Computed values

ZnHgTe2 (space group P3m1), on the lattice of CdHgTe2
functional: PET-MAD-S 1.6 (machine-learned potential)
isotropic shear modulus μ (Hill approximation): 16.77 GPa
E_Hill: 40.97 GPa
single-crystal elastic constant C11: 47.38 GPa
single-crystal elastic constant C12: 15.32 GPa
single-crystal elastic constant C13: 8.76 GPa
single-crystal elastic constant C33: 60.35 GPa

TiV2NbO8 (space group Cmmm)
functional: DFT-PBE
total magnetic moment per atom: 0.2 μB per atom

ZnSO4 (space group F-43m), at 6 GPa
functional: GW (G0W0 from PBE)
theoretical smallest valence-to-conduction band gap at the same k-point: 8.362 eV

TlCl (space group Fm-3m), [110]–[001] shear strain: +1.5%
functional: DFT-PBE
average nearest-neighbour interatomic distance: 3.261 Å
smallest first-neighbour distance of chlorine: 3.261 Å
distance from chlorine to the furthest atom in its first coordination sphere: 3.261 Å